Simulation summary

Crystal & Functional & Binding energy E$_{b}$ of the complex [kJ/mol] & Activation barrier for insertion [kJ/mol] & ΔE of reaction [kJ/mol] \\
\hline
the insertion of Si(OH)(SiH3) into H3Si-F & OrbMol (a learned potential, on PBE0 structures) & 19.64 & 15.88 & -185.08 \\
the insertion of CF2 into H3Si-PH2 & OrbMol (a learned potential, on PBE0 structures) & -0.61 & 81.43 & -168.33 \\